Simulation summary

## fluorinated anatase TiO2(101), with 5.2 terminal F and 5.2 bridging F per nm², after adsorbing 3.4 HF per nm², lateral cell area of 1.16 nm²
HSE06//r2SCAN+rVV10 results
remark: a rebuilt layer, which a real surface needn't reach
vacuum level offset between the modified and unmodified surfaces (modified minus unmodified), referenced to the bulk-like region of the slab: -0.18 eV

## reaction Ni(tmeda)Cl2* → NiCl2* + tmeda* on Al/Ni-terminated NiAl(110) precovered with 7.3 CH3 per nm², 1.64 nm² cell, tmeda: tetramethylethylenediamine
r2SCAN+rVV10//rev-vdW-DF2 results
remark: the same calculation in rev-vdW-DF2 missed its lab check on clean surfaces' barriers; DFT didn't follow the whole path; may be bound too weakly, as this method favours another spin
activation barrier relative to the adsorbed reactant: 0.63 eV

## reaction AlH(CH3)2 + CH3C(O)OH → AlH(CH3C(O)O)(CH3) + CH4 in the gas phase
CCSD(T)//ωB97X-D3(BJ) results
remark: the same calculation in ωB97M-V missed its lab check on activation energies
Δ‡H at 298 K (singlet PES, referenced to separated reactants): -80.3 kJ mol⁻¹

## zinc-blende AsGa, N_As-S_As complex, charge 0, spin 1/2, about Cs symmetry, nucleus: N with 4 Ga at 2.04 to 2.08 Å, part of the defect, 2.08 Å from the atom with the most spin
HSE results
remark: this charge is never the stable one; probably depends on the cell's size
¹⁴N Fermi contact hyperfine constant: 120 MHz
axial part b of the ¹⁴N hyperfine interaction (A∥ = a_iso + 2b): 2.13 MHz
¹⁴N quadrupole coupling constant e²qQ/h: -0.32 MHz
EFG asymmetry parameter η: 0.03
atomic spin population (Voronoi partitioning): 0.093 electrons
l = 0 projected spin population in the atom's PAW sphere: 0.037 electrons

## initially clean Pd(111) after adsorption of 15.3 Br atoms per nm², reaction Br(g) → Br(surface), lateral cell area of 0.79 nm²
rev-vdW-DF2//r2SCAN+rVV10 results
remark: r2SCAN+rVV10 missed its lab check; a rebuilt layer, which a real surface needn't reach; its electronic state is in doubt; r2SCAN+rVV10's magnetism here may be an artefact
mean reaction energy between zero coverage and this coverage: -2.22 eV

## a single Ir adatom on Pt(111)
transition-state theory on r2SCAN+rVV10 results
remark: this method missed its lab check on barriers; the program warned about an electronic state; the prefactor is assumed, and may be tenfold off
Γex per path for adatom exchange with a surface atom at 25 °C: 5.6e-08 s⁻¹
Γex per path for adatom exchange with a surface atom at 100 °C: 0.00052 s⁻¹
Γex per path for adatom exchange with a surface atom at 250 °C: 17 s⁻¹
Γex per path for adatom exchange with a surface atom at 400 °C: 5500 s⁻¹

## clean Cu(111), Si atom (bonded to 2 H and 2 N, and to 2 Cu of the surface) of intact adsorbed SiH2(NHtBu)2, at a coverage of 0.67/nm²
PBEsol ΔSCF on r2SCAN+rVV10 geometries results
remark: its lab check passed, but had no case like this
Si 2p3/2 core-level binding energy relative to EF (calibrated against one experimental peak): 100.83 eV

## H-decorated O vacancy near the interface of amorphous HfO2 on amorphous InGaZnO4, in the amorphous InGaZnO4, 0.8 Å away from interface 1
HSE results
remark: one site in one model; the passivant doesn't stay bonded at the defect
total spin magnetic moment (q = +1): 0.00 Bohr magnetons
minimum bond length at the H atom (H–O bond), charge state +1: 0.972 Å
net atomic charge on the H atom from IAO population analysis, charge state +1: 0.38 e

## V_O in amorphous In-Sn-Zn-O (In:Sn:Zn = 3:1:2 at. ratio), average over sites, Fermi energy at the conduction band bottom, with respect to ½O2
HSE results
remark: a learned potential made the glass; not checked against measurements
charged-state formation energy (q = +2): 2.15 eV

## SiH4* dissociation into SiH3* + H* on the Mo(110) surface at an acac coverage of 1.7 nm⁻², 1.75 nm² cell, acac: acetylacetonate
harmonic transition-state theory on RPBE//rev-vdW-DF2 results
remark: an adsorbed state may be short-lived; the search may have missed a lower arrangement of the layer; no saddle, as the path falls straight to the products
log10 of the backward rate constant in site⁻¹ s⁻¹ at 300 °C and unit coverages: 7.0

## aqueous conversion of [Ba(C2H4O7P2)(H2O)4]²⁻ (distorted capped trigonal prismatic, singlet, ligand bound by 3 phosphoryl O, protonated at alcohol O) to [Ba(C2H4O7P2)(H2O)6]²⁻ (dodecahedral, singlet, ligand bound by 2 phosphoryl O, protonated at alcohol O), balanced by liquid water; ligand, in any protonation state: 1-hydroxyethane-1,1-diphosphonate
r2SCAN-D4/SMD//B3LYP-D4 with no outer waters results
remark: not checked against measurements
standard Gibbs free energy change at 25 °C: 8.9 kJ mol⁻¹

## a-InZnO (In:Zn = 2:1), O atom (of those within 4 Å) whose 1s level changes most at an O vacancy (charge 0)
LAK ΔSCF on r2SCAN geometries results
remark: not checked against measurements; a learned potential made the glass; some sites may ionize in a larger cell; some sites aren't minima in HSE06; some sites include a lasting rearrangement of the glass
ΔEB(O 1s) relative to the O average in the defect-free film (mean of 23 sites): -0.11 eV
lowest O 1s core-level shift among 23 sites, relative to the mean O 1s binding energy of the defect-free film: -0.95 eV
highest O 1s core-level shift among 23 sites, relative to the mean O 1s binding energy of the defect-free film: 0.42 eV
1-standard-deviation spread of the O 1s XPS chemical shift over 23 sites: 0.30 eV
O 1s ⟨ΔEb⟩ over the 7 sites with bonds to 3 In (zero at the mean O binding energy of the film without defects): -0.26 eV
chemical shift of the O 1s binding energy with respect to its average in the defect-free film, averaged over the 6 O atoms bound to 3 In and 1 Zn: 0.13 eV

## a-GaZnO (Ga:Zn = 1:2), O atom (bonded to 4 Zn; 3.81 Å from the defect) at an O vacancy holding two H (charge +2; as one H on metal and a hydroxyl; the missing O was bonded to 4 Zn; nearest metals Zn at 1.8 Å, Zn at 1.9 Å, Zn at 2.1 Å, Zn at 2.4 Å and Zn at 3.4 Å)
LAK on r2SCAN geometries results
remark: such values missed their lab check; a learned potential made the glass
C_Q (e²qQ/h) of ¹⁷O: -1.25 MHz

## bixbyite In2O3, Os_In defect, charge +2, spin 3/2, on the In site with 6 O at a mean 2.18 Å, about S6 symmetry, nucleus: O with 4 In at 2.16 to 2.21 Å, 4.49 Å from the atom with the most spin, mean of 6 alike
r2SCAN on HSE06 geometries results
remark: in a test radical the isotropic part was over 25% off the all-electron value
¹⁷O hyperfine coupling (Axx + Ayy + Azz)/3: -0.42 MHz
anisotropic ¹⁷O hyperfine coupling constant b (A∥ = a + 2b): -0.20 MHz

## otherwise H-covered Si(001)-2×1, band of the umbrella of SiH3 bonded to Si (one mode per cell) at the reacting site after the step SiH3Cl(g) → SiH3* + Cl* (at the two atoms of one dimer (bare Si and bare Si)), 2.4 nm² cell
GGA-PBEsol results
remark: not checked against measurements; the product may have lower forms; rough, from few k-points
infrared intensity per cell, sum of the two in-plane polarizations: 110 km/mol

## wurtzite GaN (space group P63mc), As on N's site next to Fe on Ga's site, charge +2, spin 5/2, about Cs symmetry, nucleus: Ga with 4 N at 1.91 to 1.98 Å, 2.78 Å from the atom with the most spin
PBEsol on HSE06 geometries results
remark: a state with opposed spins is lower; not HSE06's ground state; not a gapped ground state in this method; the sign means little, as η is near 1
⁶⁹Ga quadrupole coupling constant: -17.2 MHz

## alpha-Al2O3, C_Al defect, spin state with total moment 1 μB for defect charge +2 and 0 μB for defect charge +1
HISS results
configuration-coordinate difference ΔQ between the q = +2 and q = +1 equilibrium geometries: 1.66 amu^½ Å
maximum displacement of any atom between the q = +2 and q = +1 geometries: 0.18 Å

## gas-phase ion-pair formation e⁻ + LaEt2(NH2) → LaEt2⁺ + NH2⁻ + e⁻
ωB97M-V//ωB97X-D3(BJ) results
remark: not checked against measurements
0 K thermochemical threshold energy: 8.06 eV

## a-Si:H with C_H = 10 at.% (simulation cell: H12Si108), one Kr atom, lowest-energy interstitial site of one cell, centre 2.32 Å from the nearest pristine host atom, shortest contact with the host Kr···H 2.53 Å
rev-vdW-DF2 on r2SCAN+rVV10 geometries results
remark: not checked against measurements; a learned potential made the glass
incorporation energy E_inc (free-gas reference, negative means bound): 0.19 eV

## zinc-blende GeSi (space group F-43m), Co_i defect, an ordered alloy, charge 0, spin 3/2, about Td symmetry, nucleus: Si with 4 Ge at 2.40 Å, 7.21 Å from the atom with the most spin, mean of 4 alike
PBEsol on HSE06 geometries results
remark: not a gapped ground state in this method
atomic spin population (Voronoi partitioning): 0.003 electrons

## 4H-CSi, F_C-Ge_Si complex, 4H polytype, charge 0, spin 1/2, on the hexagonal site of Si and the quasi-cubic site of C, about C1 symmetry, nucleus: F with 1 Si at 1.65 Å, part of the defect, 2.27 Å from the atom with the most spin
r2SCAN on HSE06 geometries results
remark: in a test radical the isotropic part was over 25% off the all-electron value
isotropic part of the fluorine-19 hyperfine coupling: 154 MHz
¹⁹F axial hyperfine parameter (A∥ − a_iso)/2: 14.0 MHz

## an SnS-type monolayer of SnGeSSe (Ge and S above, Sn and Se below), relaxed from a polar start
r2SCAN+rVV10 results
remark: not checked against measurements
zone-center VBM energy with the top-side vacuum level set to zero: -5.317 eV
Y-point conduction-band minimum (CBM) measured from the upper-surface vacuum level: -3.953 eV

## oxygen vacancy (V_O) close to the interface between amorphous SiO2 and amorphous InGaZnO4 (model 2), in the amorphous SiO2, 5.7 Å away from interface 2
TASK results
remark: one site in one model; shallow levels aren't counted; includes a wider rearrangement of the stack
Fermi-level-independent charge state in the band gap of amorphous InGaZnO4: 2 e

## wurtzite AlN (space group P63mc), C on N's site next to Li on Al's site, charge -2, spin 1/2, about C3v symmetry, nucleus: N with 4 Al at 1.87 to 1.94 Å, 2.95 Å from the atom with the most spin, mean of 3 alike
DD-PBE0 on HSE06 geometries results
¹⁴N Fermi contact hyperfine constant: 8.06 MHz
axial part b of the ¹⁴N hyperfine interaction (A∥ = a_iso + 2b): 1.84 MHz
¹⁴N quadrupole coupling constant e²qQ/h: 0.15 MHz
atomic spin population (Voronoi partitioning): 0.034 electrons

## hydrogen-terminated germanium (111) with one Ge-H bond per top-layer atom, etch step (*Ge)3GeBr + HBr(g) → (*Ge)2GeBr2 + *GeH (HBr breaking the Ge-Ge back bond), periodic slab with a lateral area of 1.25 nm²
transition-state theory on r2SCAN+rVV10 results
remark: this method missed its lab check on barriers
log10 of the reaction rate per free site in s⁻¹ from the gas phase at 1 Torr and 25 °C: -25.8
log10 of the reaction rate per free site in s⁻¹ from the gas phase at 1 Torr and 250 °C: -13.5
log10 of the reaction rate per free site in s⁻¹ from the gas phase at 1 Torr and 600 °C: -6.8
log10 of the rate constant in s⁻¹ for passage from the adsorbed state through the TS at 25 °C: -19.4
log10 of the rate constant in s⁻¹ for passage from the adsorbed state through the TS at 250 °C: -5.8

## In-Ga-Zn oxide (amorphous, 1:1:2 metal atomic ratio), O atom (of a hydroxyl; neighbours Zn at 2.05 Å (which has 5 O), Zn at 2.06 Å (4 O), In at 2.37 Å (5 O); H at 0.966 Å; 0.97 Å from the defect) at interstitial H (charge +1; as a hydroxyl; nearest metals Zn at 2.5 Å, Zn at 2.6 Å, In at 2.8 Å, Zn at 2.8 Å and Zn at 2.9 Å), broadening width 1 eV, energies corrected to reproduce the experimental peak in ZnO
r2SCAN with half a core hole results
remark: not checked against measurements; a learned potential made the glass
maximum cross-section σ_max of the 1st of 3 O K-edge absorption peaks: 0.89 Mb
σ_peak (O K-edge, 2nd of 3 peaks): 1.25 Mb
absolute height of the 3rd of 3 oxygen K-edge absorption peaks: 0.46 Mb

## hydroxylated monoclinic HfO2(-111), with 2.3 terminal OH and 2.3 bridging OH per nm², C atom (in C12H30N4W; bonded to 3 H and N; C-N 1.47 Å; one of 3 alike) of reacted W(NtBu)2(NMe2)2 (turned into C12H31N4OW (with OH from the slab, on Hf and O)), coverage 0.57 per nm²
r2SCAN ΔSCF on r2SCAN+rVV10 geometries results
remark: not checked against measurements; other products may be lower
C 1s XPS binding-energy shift relative to the C with 3 H neighbours and one N neighbour in gas-phase W(NtBu)2(NMe2)2: -0.71 eV
initial-state part of the C 1s shift (relative to C bonded to 3 H and N in gaseous W(NtBu)2(NMe2)2): 0.43 eV
final-state (screening) part of the C 1s shift (relative to C bonded to 3 H and N in gaseous W(NtBu)2(NMe2)2): -1.14 eV

## gaseous Mo(O)H2, name: dihydridooxomolybdenum
G0W0@ωB97X-D3(BJ)//ωB97X-D3(BJ) results
remark: not checked against measurements
negative of the energy of occupied level 1 relative to vacuum, counted from the highest, degenerate levels grouped: 9.5 eV
negative of the energy of occupied level 2 relative to vacuum, counted from the highest, degenerate levels grouped: 10.1 eV
negative of the energy of occupied level 3 relative to vacuum, counted from the highest, degenerate levels grouped: 10.9 eV
negative of the energy of occupied level 4 relative to vacuum, counted from the highest, degenerate levels grouped: 12.2 eV
negative of the energy of occupied level 5 relative to vacuum, counted from the highest, degenerate levels grouped: 12.6 eV
negative of the energy of occupied level 6 relative to vacuum, counted from the highest, degenerate levels grouped: 14.0 eV

## Si3H8* → SiH3SiHSiH3* + H* on Si-terminated C54-TiSi2(111) with 8.8 Br/nm² preadsorbed, simulation cell of 1.36 nm² in the surface plane
harmonic transition-state theory on rev-vdW-DF2 results
remark: this method missed its lab check on clean surfaces' barriers; the surface itself rearranges; the layer rearranges into a lower form than its reference; it may split as it lands; the layer has a lower arrangement that the search missed; counts from the reactant's rearranged layer; the top may be too high, as its layer is in a higher form than the reactant's; the search may have missed a lower arrangement of the layer; may include a further rebuilding of the surface; the layer is metastable
log10 of the rate constant of the forward reaction in s⁻¹ at 200 °C: -9.3
log10 of the rate constant of the forward reaction in s⁻¹ at 300 °C: -5.7
log10 of the rate constant of the forward reaction in s⁻¹ at 400 °C: -3.2

## interstitial Nb in amorphous Si3N4, charge q = 0, average of all cells
r2SCAN+rVV10 on r2SCAN geometries results
remark: not checked against measurements; a learned potential made the glass; an electronic state is unsure; the guest binds to a flaw of the glass in some cells; a lower path may be missing
migration energy barrier to a distance of 10 Å, referenced to the lowest site: 4.93 eV

## Al3Ru2 (space group I4/mmm), Ga_Ru defect
PBEsol on r2SCAN geometries results
remark: not checked against measurements
dissolution energy of Ga with elemental bulk Ga and Ru as reference states: 1.61 eV

## interfacial S in the Mo(110)/N-TaN(0001) coincidence interface (N-terminated TaN, WC structure type), one solute per 1.05 nm² of interface, lattice-matched at 15:14 surface cells with a 0.4° twist, mismatch strain of 1.4% and -0.7% taken up by TaN
r²SCAN results
remark: this method missed its lab check; an idealized interface, with no sites tried inside the TaN; the fracture surfaces are metastable; the host has moments that may be an artifact
Rice-Wang ΔW_sep per solute, solute retained on the cleaved TaN surface (< 0 embrittling): -1.89 eV
ΔW_sep (solute on the TaN fracture surface): -0.29 J/m2